Computed values

[GW (G0W0@PBE)] BaAl2HfO6 (space group R32), at 12 GPa: calculated min. direct gap = 4.837 eV
[PBE0@PBE] SnGeSi2O8 (space group Pmmm): calculated min. direct gap = 4.800 eV